Computed values

We ran r²SCAN on YZnGa2 (Cmcm) and found that its net magnetization is 0.0 Bohr magnetons per atom.
We ran r²SCAN on a (111)-oriented Ca6Pb2ON surface (Fm-3m) and found that its work function Φ is 3.8 eV.
We ran r²SCAN on Be2SeS (I-42d) and found that its net magnetization is 0.0 Bohr magnetons per atom.
We ran r²SCAN on YCuSeS (P3m1) and found that its calculated electronic band gap is 1.4 eV.
We ran phonons alone in r²SCAN, at 300 K on K2Au3 (Immm) and found that its electron mean free path λ at 300 K (r2SCAN) is 16.3 nm.
We ran r²SCAN with independent particles and r²SCAN's gap, at 589 nm on ordered SrZr0.5Ti0.5B2O6 (P-1) (gap: own, wavelength: 589, thickness: 500) and found that its real part of the refractive index at 589 nm (provided the direct gap exceeds the photon energy) is 1.96 and its birefringence Δn at 589 nm for a photon energy below the direct gap is 0.123.
When a (320)-oriented Cu7Be6 surface (P4/m) is calculated with r²SCAN, the surface energy is 2.0 J/m^2.
We ran r²SCAN on GdB3O6 (P-6c2) and found that its theoretical density is 2.91 g/cm^3, its signed distance to the hull of all other phases (positive above) is 110 meV atom⁻¹ and its E_coh is 6.80 eV/atom.
We ran HSE on Mg2CdO3 (P-3m1) (temperature: 300) and found that its lattice thermal conductivity (LTC) along the highest-LTC direction, HSE06-BTE, 300 K is 10.78 W/(m K), its HSE06-BTE average κ_lat at 300 K with no isotope scattering is 9.85 W/(m K), its proportion of heat-carrying phonon scattering due to 4-phonon interactions at 300 K (Peierls-Boltzmann equation, HSE06 hybrid functional) is 7.7 %, its mean free path above which phonons carry half of the heat at 300 K (Boltzmann transport, HSE06) is 13.7 nm, its κph(300 K) along a from HSE06 Boltzmann transport calculations is 10.78 W/(m K) and its HSE06-BTE κl ∥ b at 300 K is 10.78 W/(m K).
When LuIr2Be2 (I4/mmm) is calculated with r²SCAN, the net magnetization is 0.0 Bohr magnetons per atom.
When the (100) surface of HgS2 (C2/c) is calculated with r²SCAN, the surface energy is 0.1 J/m^2.
When Zn2BeO3 (Imm2) (temperature: 300) is calculated with r²SCAN, the largest eigenvalue of κ_lat (r2SCAN, phonon BTE, T = 300 K) is 24.63 W/(m K), the κL (avg., isotopically pure, 300 K, r2SCAN-BTE) is 25.00 W/(m K), the fractional four-phonon contribution to the inverse lifetime of heat-carrying phonons at 300 K from Boltzmann transport theory at the r2SCAN level is 6.2 %, the Λ50 at 300 K (phonon BTE, r2SCAN) is 80.5 nm, the a-axis lattice thermal conductivity at 300 K (r2SCAN, phonon BTE) is 23.37 W/(m K) and the lattice thermal cond. κ_latt ∥ b (T = 300 K, r2SCAN, Boltzmann eq.) is 24.63 W/(m K).
We ran r²SCAN on LiMn2Te3 (Imm2) and found that its formation energy is -0.6 eV/atom.
When LiCuO2 (I41/amd) is calculated with r²SCAN+U, the αV/3 (r2SCAN+U, full QHA, 300 K) is 17.6 10⁻⁶/K and the r²SCAN+U fraction of the positive part of CTE(300 K) compensated by modes with γi < 0 is 0.00 %.
We ran r²SCAN on LiMoO2 (P-1) and found that its a-axis lattice thermal conductivity at 300 K (r2SCAN, phonon BTE) is 16.80 W/(m K), its lattice thermal cond. κ_latt ∥ b (T = 300 K, r2SCAN, Boltzmann eq.) is 15.36 W/(m K), its lattice thermal conductivity along [001] at 300 K obtained by solving the BTE with r2SCAN force constants is 6.31 W/(m K), its Λ50 at 300 K (phonon BTE, r2SCAN) is 29.7 nm, its κL (avg., isotopically pure, 300 K, r2SCAN-BTE) is 12.92 W/(m K) and its fractional four-phonon contribution to the inverse lifetime of heat-carrying phonons at 300 K from Boltzmann transport theory at the r2SCAN level is 6.0 %.
We ran r²SCAN+rVV10 on TlSbSiO5 (R-3) and found that its shear modulus μ is 28 GPa and its elastic modulus is 69 GPa.
When RbInS2 (C2/c) is calculated with r²SCAN+rVV10, the bulk modulus is 29 GPa.
When Ti4GeSi3 (P21/m) is calculated with r²SCAN with the coupling to phonons, the r2SCAN Sommerfeld coefficient is 4.86 mJ/(mol K²).
When MgGe4S2 (P2/m) is calculated with HSE06+D3, the formation energy is -0.5 eV/atom.
We ran r²SCAN's bands fitted to HSE06's (with spin-orbit coupling) on HgMo3S6 (P6322) (temperature: 900, bands: hse06, carriers: holes, doping: 19) and found that its bandgap of the input band structure (HSE06 with SOC) is 1.26 eV.
We ran r²SCAN on a (210)-oriented Ru2HfGa surface (Fm-3m) and found that its work function Φ is 4.0 eV.
We ran r²SCAN on modified-fluorite RuO2 and found that its theoretical density is 7.76 g/cm^3, its signed distance to the hull of all other phases (positive above) is 74 meV atom⁻¹, its E_coh is 5.11 eV/atom and its Fermi-level density of states is 0.41 per eV per atom. Experimentally, RuO2 (P42/mnm) has a density of 7 g/cm³ and a cohesive energy of 5.02 eV per atom (heats of formation).
We ran r²SCAN on a (0001)-oriented SiP surface (P-3m1) and found that its IP is 5.7 eV.
We ran AMSET without the carriers' screening of phonons (r²SCAN's bands fitted to HSE06's, with spin-orbit coupling) on Te4S (C2) and found that its relative contribution of polar optical phonons to electron scattering in the pure crystal at 300 K is 71 %, its ratio of the maximum n-type power factor along the best axis to the worst-axis power factor at the same carrier concentration (AMSET, 300 K) is 1.1, its (S²σ)_max along the best-performing axis (n-type, T = 300 K, AMSET) is 15.4 μW/(cm K²), its AMSET n-type conductivity at 300 K for n = 10¹⁹ cm⁻³ is 241 S/cm and its μe (n = 10¹⁹ cm⁻³, 300 K, AMSET) is 150 cm2/V·s.
We ran DFT-LDA on LaOTe (P4/nmm) and found that its theoretical density is 7.14 g/cm^3, its signed distance to the hull of all other phases (positive above) is 161 meV atom⁻¹ and its Fermi-level density of states is 0.93 per eV per atom.
When LaCd2ZnP3 (P63/mmc) is calculated with r²SCAN+rVV10, the net magnetization is 0.0 Bohr magnetons per atom.
We ran phonons alone in r²SCAN, at 300 K on ScCu7As (P4/nmm) (spin-orbit: if heavy) and found that its phonon-limited electrical resistivity at 300 K is 11.88 micro-ohm cm and its r2SCAN electron mean free path at 300 K, including any spin-orbit correction is 13.1 nm.
We ran r²SCAN on a (210)-oriented YW2O6 surface (Pmc21) and found that its surface energy is 1.4 J/m^2.
When ZnGeN2 (Pna21) (temperature: 300) is calculated with Boltzmann equation in PET-MAD, on a structure that the potential relaxed and DFT didn't, the average κL at 300 K (MLIP, BTE) is 67.32 W/(m K), the κL along the highest-κL direction (BTE, MLIP, 300 K) is 70.44 W/(m K), the lowest directional lattice thermal conductivity at 300 K from the Boltzmann transport equation with a machine-learning interatomic potential is 63.80 W/(m K), the anisotropy factor κ_lat(max)/κ_lat(min) at T = 300 K from the BTE with MLIP force constants is 1.10, the κL,avg (300 K, isotopically pure, BTE, MLIP) is 73.48 W/(m K) and the average phonon linewidth as a percentage of frequency at 300 K from a BTE calculation with a machine learning potential (MLP) is 0.70 %.
We ran GGA-PBEsol on HfZnGa2 (P4/mmm) and found that its shear modulus μ is 70 GPa and its elastic modulus is 175 GPa.
When BiScCl6 (C2) is calculated with r²SCAN with the gap of HSE06, with independent particles, the 193 nm k value of the film is 1.18 and the film n at 193 nm is 2.17.
When IrTe3 (P21/c) is calculated with r²SCAN+rVV10, the volume is 25 Å^3/atom.